Simulation summary

Within r²SCAN-D4/SMD//B3LYP-D4, the aqueous cleavage of the Si-Cl bond of SiCl2(OH)-Cl by water (helped by HF) (3 further explicit waters, etchant at 1 mol/L, associative path) (remark: this method missed its lab check) is found to have a relative Gibbs energy of the pre-reactive complex (25 °C, separated reactants as zero) of 9.4 kJ mol⁻¹. Within PBE0-D3(BJ)/SMD//B3LYP-D4, Si-N bond breaking by H2O (NH3-assisted, aqueous, Si3N4 cluster model Si(NHSiH3)(OH)2-NHSiH3) (extra explicit waters: 3, etchant: 1 M, mechanism: associative) (remark: this method missed its lab check) is found to have a relative Gibbs energy of the pre-reactive complex (25 °C, separated reactants as zero) of 10.2 kJ mol⁻¹, a G(TS1) − G(separated reactants) for Si–O bond formation with H transfer at 25 °C of 51.6 kJ mol⁻¹, a ΔG for forming the first intermediate, an adduct, from the separate reactants at 25 °C of 51.4 kJ mol⁻¹, a Gibbs energy ΔG of transition state 2 (transfer of hydrogen) relative to the infinitely separated reactants at 25 °C of 60.4 kJ mol⁻¹, a G_rel of intermediate 2 (adduct, 25 °C, reference: reactants at infinite separation) of 37.0 kJ mol⁻¹ and a G(product complex) − G(separated reactants) at 25 °C of -18.4 kJ mol⁻¹. Within ωB97M-V/C-PCM//B3LYP-D4, Si–Si bond breaking by F⁻ attack on Si(OH)3-SiH2F in water (cluster model for Si) (extra explicit waters: 3, etchant: 1 M, mechanism: associative) (remark: this method missed its lab check) is found to have a relative Gibbs energy of the pre-reactive complex (25 °C, separated reactants as zero) of 4.5 kJ mol⁻¹, a ΔG of TS1 for Si-F bond formation at 25 °C with respect to the separate reactants of 25.0 kJ mol⁻¹, a ΔG(INT) vs. separated reactants (adduct, 25 °C) of 8.9 kJ mol⁻¹, a Gibbs free energy of TS2 (Si–Si cleavage and H transfer) relative to the separated reactants at 25 °C of 37.5 kJ mol⁻¹ and a G(product complex) − G(separated reactants) at 25 °C of -99.9 kJ mol⁻¹. Within ωB97M-V/C-PCM//B3LYP-D4, the reaction in which HCl cleaves the Zr–N bond of ZrF3-NH2, a model fragment of an oxidised zirconium nitride surface, in an aqueous medium (3 more waters included explicitly, 1 mol dm⁻³ etchant with its components already associated, metal first takes up the new ligand) (remark: this method missed its lab check; includes the metal's uptake of water; the metal may hold too few waters) is found to have a relative Gibbs energy of the pre-reactive complex (25 °C, separated reactants as zero) of -198.0 kJ mol⁻¹, a ΔG of TS1 for Zr-Cl bond formation at 25 °C with respect to the separate reactants of -179.4 kJ mol⁻¹, a Gibbs free energy change from the separated reactants to the bond-intact intermediate bearing a new non-water ligand on the metal center at 25 °C of -198.9 kJ mol⁻¹, a Gibbs free energy of TS2 (Zr–N bond cleavage with H transfer) relative to the separated reactants at 25 °C of -160.9 kJ mol⁻¹ and a G(product complex) − G(separated reactants) at 25 °C of -217.9 kJ mol⁻¹. Within LC-ωPBE-D3(BJ)/SMD//B3LYP-D4, the aqueous cleavage of the Si-Si bond of Si(NH2)3-SiH3 (a cluster model of silicon-rich nitride) by F⁻ (extra explicit waters: 3, etchant: 1 M, mechanism: associative) (remark: this method missed its lab check) is found to have a relative Gibbs energy of the pre-reactive complex (25 °C, separated reactants as zero) of 37.3 kJ mol⁻¹, a ΔG of TS1 for Si-F bond formation at 25 °C with respect to the separate reactants of 65.0 kJ mol⁻¹, a ΔG for forming the first intermediate, an adduct, from the separate reactants at 25 °C of 56.3 kJ mol⁻¹, a ΔG‡ of TS2 (Si–Si scission, 25 °C) measured from the separated reactants of 76.7 kJ mol⁻¹, a ΔG(separated reactants → Int2) at 25 °C, with the bond cleaved and a new substituent on the central atom of 51.3 kJ mol⁻¹ and a ΔG(separated reactants → H-transfer TS3) at 25 °C of 73.0 kJ mol⁻¹. the aqueous cleavage of the Sn-O bond of Sn(OH)3-OSn(OH)3 (a cluster model of SnO2) by H3PO4 (3 further explicit waters, etchant at 1 mol/L, a path on which the metal first binds the new group) was studied in ωB97M-V/SMD//B3LYP-D4 (remark: this method missed its lab check; includes the metal's uptake of water; the metal may hold too few waters; forms with a further bridge, which can be much lower, were left out), where its relative Gibbs energy of the pre-reactive complex (25 °C, separated reactants as zero) equals -79.6 kJ mol⁻¹, its Gibbs free energy change from the separated reactants to the bond-intact intermediate bearing a new non-water ligand on the metal center at 25 °C equals -120.8 kJ mol⁻¹, its Gibbs free energy of TS2 (Sn–O bond cleavage) relative to the separated reactants at 25 °C equals -71.4 kJ mol⁻¹ and its G(product complex) − G(separated reactants) at 25 °C equals -94.2 kJ mol⁻¹. Si-H scission by HF (aq., Si(SiH3)3-H cluster for Si) (extra explicit waters: 6, etchant: 1 M, mechanism: associative) was studied in ωB97M-V/C-PCM//B3LYP-D4 (remark: this method missed its lab check), where its relative Gibbs energy of the pre-reactive complex (25 °C, separated reactants as zero) equals 33.6 kJ mol⁻¹, its ΔG(INT) vs. separated reactants (adduct, 25 °C) equals 99.5 kJ mol⁻¹, its Gibbs free energy of TS2 (Si–H bond cleavage with H transfer) relative to the separated reactants at 25 °C equals 107.9 kJ mol⁻¹ and its G(product complex) − G(separated reactants) at 25 °C equals -18.8 kJ mol⁻¹. Within LC-ωPBE-D3(BJ)/SMD//B3LYP-D4, the aqueous cleavage of the Si-Si bond of Si(OH)-Si at a corner of a ten-atom cage cut from silicon and capped with H, as on a (111) face (a cluster model of silicon) by water (helped by NH3) (with 3 extra water molecules treated explicitly, 1 mol L⁻¹ etchant, direct pathway involving no adduct) (remark: this method missed its lab check) is found to have a relative Gibbs energy of the pre-reactive complex (25 °C, separated reactants as zero) of 15.8 kJ mol⁻¹, a relative Gibbs free energy of transition state 1 at 25 °C (Si–O bond making, Si–Si bond breaking and H transfer, separated reactants = 0) of 65.3 kJ mol⁻¹, a ΔG of the intermediate vs. separated reactants (bond broken, new group bound to the center, 25 °C) of 55.4 kJ mol⁻¹, a Gibbs energy ΔG of transition state 2 (transfer of hydrogen) relative to the infinitely separated reactants at 25 °C of 68.0 kJ mol⁻¹ and a G(product complex) − G(separated reactants) at 25 °C of -46.7 kJ mol⁻¹. the aqueous cleavage of the Si-C bond of Si(OH)2F-CH2SiH3 (a cluster model of SiC or SiCO) by F⁻ with NH4⁺ (reactants plus 3 explicit H2O, preformed etchant complex conc. 1 M, associative mechanism) was studied in ωB97M-V/SMD//B3LYP-D4 (remark: this method missed its lab check), where its relative Gibbs energy of the pre-reactive complex (25 °C, separated reactants as zero) equals 8.8 kJ mol⁻¹, its ΔG of TS1 for Si-F bond formation at 25 °C with respect to the separate reactants equals 24.6 kJ mol⁻¹, its ΔG(INT) vs. separated reactants (adduct, 25 °C) equals 13.9 kJ mol⁻¹, its ΔG(isolated reactants → transition state 2) for Si–C cleavage accompanied by H transfer at 25 °C equals 148.6 kJ mol⁻¹ and its G(product complex) − G(separated reactants) at 25 °C equals -78.9 kJ mol⁻¹. the aqueous-phase reaction of HF2⁻ and NH4⁺ with the silicon cluster model SiHF2-SiH3 that breaks the Si–Si bond (reactants plus 3 explicit H2O, preformed etchant complex conc. 1 M, associative mechanism) was studied in ωB97M-V/C-PCM//B3LYP-D4 (remark: this method missed its lab check), where its relative Gibbs energy of the pre-reactive complex (25 °C, separated reactants as zero) equals 22.8 kJ mol⁻¹, its ΔG of TS1 for Si-F bond formation at 25 °C with respect to the separate reactants equals 26.0 kJ mol⁻¹, its ΔG for forming the first intermediate, an adduct, from the separate reactants at 25 °C equals 1.9 kJ mol⁻¹, its ΔG(separated reactants → TS2) for Si–F bond formation with transfer of H at 25 °C equals 46.2 kJ mol⁻¹, its G_rel of intermediate 2 (adduct, 25 °C, reference: reactants at infinite separation) equals 41.7 kJ mol⁻¹ and its Gibbs energy of the third transition state relative to the separated reactants, Si-Si breaks, 25 °C equals 76.7 kJ mol⁻¹. Within ωB97M-V/SMD//B3LYP-D4, the aqueous cleavage of the Si-N bond of Si(OH)3-NHSi(OH)3 (a cluster model of silicon nitride) by H2F3⁻ (3 further explicit waters, etchant at 1 mol/L, associative path) (remark: this method missed its lab check) is found to have a relative Gibbs energy of the pre-reactive complex (25 °C, separated reactants as zero) of 5.8 kJ mol⁻¹, a G(TS1) − G(separated reactants) for Si–F bond formation with H transfer at 25 °C of 37.4 kJ mol⁻¹, a ΔG(INT) vs. separated reactants (adduct, 25 °C) of -17.4 kJ mol⁻¹, a Gibbs free energy of TS2 (Si–N bond cleavage with H transfer) relative to the separated reactants at 25 °C of 1.2 kJ mol⁻¹ and a G(product complex) − G(separated reactants) at 25 °C of -52.8 kJ mol⁻¹. the aqueous oxidation of the Si-Si bond of SiF3-SiH2F (a cluster model of silicon) by HO2⁻ (3 further explicit waters, etchant at 1 mol/L, multistep oxidation) was studied in r²SCAN-D4/SMD//B3LYP-D4 (remark: this method missed its lab check), where its relative Gibbs energy of the pre-reactive complex (25 °C, separated reactants as zero) equals 11.5 kJ mol⁻¹, its free energy of activation from the separated reactants to the first transition state at 25 °C (Si–O bond formation with 2 hydrogen transfers) equals 10.8 kJ mol⁻¹, its ΔG for forming the first intermediate, an adduct, from the separate reactants at 25 °C equals -80.2 kJ mol⁻¹, its Gibbs energy of the second transition state relative to the separated reactants (Si-O forms, Si-O breaks and H transfer, 25 °C) equals -40.0 kJ/mol, its relative free energy of the second intermediate (reference: separated reactants), bond not yet broken, 25 °C equals -66.9 kJ mol⁻¹ and its relative free energy of the third TS with respect to the separated reactants, Si-O forms, Si-Si breaks, O-O breaks and H transfers, 25 °C equals -77.5 kJ mol⁻¹.